First-principles data

Within r²SCAN, a vacant oxygen site to which H and F have been added near the boundary between an amorphous SiO2 film and the underlying amorphous InGaZnO4 (model #2) (2.3 Å into the amorphous InGaZnO4 from interface 1) (remark: one site in one model; this method missed its lab check) is found to have an O–H bond length in charge state +2 of 0.987 Å, an oxygen–hydrogen harmonic stretching wavenumber, charge state +2 of 3304 cm^-1, an anharmonic oxygen-hydrogen stretching wavenumber, charge +2 of 3000 cm^-1, an O-D stretch frequency in the harmonic approximation, charge state +2 of 2405 cm^-1 and an anharmonically corrected O-D stretch wavenumber for charge state +2 of 2246 cm^-1.

a Zn vacancy with added H near the interface of amorphous HfO2 on amorphous InGaZn4O7 (2.2 Å into the amorphous InGaZn4O7 from interface 1) was studied in r²SCAN (remark: one site in one model; the passivant doesn't stay bonded at the defect; its depth differs with its charge; this method missed its lab check), where its O–H bond length in charge state -1 equals 1.020 Å, its oxygen–hydrogen harmonic stretching wavenumber, charge state -1 equals 2599 cm^-1, its anharmonic oxygen-hydrogen stretching wavenumber, charge -1 equals 1991 cm^-1, its O-D stretch frequency in the harmonic approximation, charge state -1 equals 1892 cm^-1 and its anharmonically corrected O-D stretch wavenumber for charge state -1 equals 1571 cm^-1.

V_O–H complex near the a-Al2O3/a-InGaZnO4 interface (5.1 Å into the amorphous Al2O3 from interface 2) was studied in r²SCAN (remark: one site in one model; the passivant doesn't stay bonded at the defect; its depth differs with its charge; this method missed its lab check), where its O–H bond length in charge state +3 equals 0.967 Å, its oxygen–hydrogen harmonic stretching wavenumber, charge state +3 equals 3707 cm^-1, its anharmonic oxygen-hydrogen stretching wavenumber, charge +3 equals 3522 cm^-1, its O-D stretch frequency in the harmonic approximation, charge state +3 equals 2698 cm^-1 and its anharmonically corrected O-D stretch wavenumber for charge state +3 equals 2600 cm^-1.

O-deficient site (V_O) with 2 H added, close to the a-HfO2/a-In2O3 interface (0.6 Å into the amorphous In2O3 from interface 1) was studied in r²SCAN (remark: one site in one model; the passivant doesn't stay bonded at the defect; this method missed its lab check), where its O–H bond length in charge state +4 equals 0.987 Å, its oxygen–hydrogen harmonic stretching wavenumber, charge state +4 equals 3288 cm^-1, its anharmonic oxygen-hydrogen stretching wavenumber, charge +4 equals 2971 cm^-1, its O-D stretch frequency in the harmonic approximation, charge state +4 equals 2393 cm^-1 and its anharmonically corrected O-D stretch wavenumber for charge state +4 equals 2228 cm^-1.